monoclinic K$_3$TaMn$_2$P$_4$ (Cm) was studied in r2SCAN+rVV10, where its theoretical smallest direct gap equals 0.54 eV.
Within DFT-PBE, tetragonal Tl$_3$SnF$_5$ (I4cm) is found to have a theoretical smallest direct gap of 2.70 eV.